Calculated properties

Compound, Symmetry, System, Theory, Remark, Result
Nb6Cr7, R-3m, "(10-11)-oriented surface, 8.3 Å thick film", r2SCAN, -, density of states within about 0.2 eV of the Fermi level 1.098 states/eV per atom
LaZn2GaGe, Imm2, "(010)-oriented surface, 4.3 Å thick film", LDA, -, density of states within about 0.2 eV of the Fermi level 0.927 states/eV per atom
Pd3CuZn, Cmcm, "(010)-oriented surface, 8.3 Å thick film", GAM, -, density of states within about 0.2 eV of the Fermi level 0.438 states/eV per atom
TaMo2C, P63/mmc, "(11-20)-oriented surface, 4.5 Å thick film", r2SCAN, -, density of states within about 0.2 eV of the Fermi level 1.019 states/eV per atom
rock-salt indium monoselenide, Fm-3m, "(001)-oriented surface, 8.7 Å thick film", HSE12s, -, density of states within about 0.2 eV of the Fermi level 0.353 states/eV per atom
ZrSeTe, P21/m, -, optB86b-vdW, -, density of states within about 0.2 eV of the Fermi level 0.165 states/eV per atom
FeCo2Al3, P4/mmm, "(101)-oriented surface, 8.0 Å thick film", PBEsol, -, density of states within about 0.2 eV of the Fermi level 0.632 states/eV per atom; spin polarisation near the Fermi level -33.64 %; largest spin moment on one atom 1.852 μB
CaIn2Ir4Sn4, -, "thin (001)-oriented layer, roughly 14 angstroms thick, using the ordered phase's crystallographic axes, outermost tin atoms replaced by gallium", PBEsol, -, density of states within about 0.2 eV of the Fermi level 0.384 states/eV per atom
SrMnRhGe2, I-4m2, "(100)-oriented surface, 4.1 Å thick film", PBEsol, -, density of states within about 0.2 eV of the Fermi level 0.696 states/eV per atom; spin polarisation near the Fermi level -14.49 %; largest spin moment on one atom 3.545 μB
Ir2Rh, I41/amd, "(001) surface, 22.9 Å film", r2SCAN, -, density of states within about 0.2 eV of the Fermi level 1.076 states/eV per atom
Sr6ZnBi2, P-62m, "(10-10)-oriented surface, 22.9 Å thick film", LDA, doubtful, density of states within about 0.2 eV of the Fermi level 0.517 states/eV per atom
Hf4TaN4, I4/m, "(001)-oriented surface, 6.8 Å thick film", PBEsol, -, density of states within about 0.2 eV of the Fermi level 0.475 states/eV per atom
Ta5Nb4Ru, P4/mmm, "(110)-oriented surface, 9.1 Å thick film", r2SCAN+SOC, -, density of states within about 0.2 eV of the Fermi level 1.065 states/eV per atom
RhPdZnAl, P4mm, "(110)-oriented surface, 4.3 Å thick film", LDA, -, density of states within about 0.2 eV of the Fermi level 0.405 states/eV per atom
Ni5Cu, P4/mmm, "(110) surface, 3.5 Å film", r2SCAN+rVV10, -, density of states within about 0.2 eV of the Fermi level 1.189 states/eV per atom; largest spin moment on one atom 0.855 μB
Zr2Co3Si4, Cmce, "(110)-oriented surface, 4.8 Å thick film", LDA, -, density of states within about 0.2 eV of the Fermi level 0.851 states/eV per atom